r2SCAN+rVV10 run on a shorted capacitor of tetragonal (P4mm) PbTiO3 (001) between Ag(001) electrodes, 17 cation planes thick, ending in TiO2, fcc Ag strained to fit the film, abrupt single-domain model, planes counted from the interface that the polarization points away from (remark: not checked against measurements; the electrode is strained by up to 5.0%) finished: mean cation Bader charge q_Bader in cation plane 13 = 2.30 e, mean cation Bader charge q_Bader in cation plane 14 = 1.42 e, mean cation Bader charge q_Bader in cation plane 15 = 2.27 e, mean cation Bader charge q_Bader in cation plane 16 = 1.42 e, mean cation Bader charge q_Bader in cation plane 17 = 2.16 e
r2SCAN+rVV10 run on a shorted capacitor of tetragonal (P4mm) PbTiO3 (001) between SrO-ended SrRuO3(001) electrodes, 25 cation planes thick, ending in TiO2, cubic perovskite SrRuO3 strained to fit the film, abrupt single-domain model, planes counted from the interface that the polarization points away from (remark: not checked against measurements) finished: mean cation Bader charge q_Bader in cation plane 13 = 2.31 e, mean cation Bader charge q_Bader in cation plane 14 = 1.44 e, mean cation Bader charge q_Bader in cation plane 15 = 2.31 e, mean cation Bader charge q_Bader in cation plane 16 = 1.44 e, mean cation Bader charge q_Bader in cation plane 17 = 2.31 e, mean cation Bader charge q_Bader in cation plane 18 = 1.44 e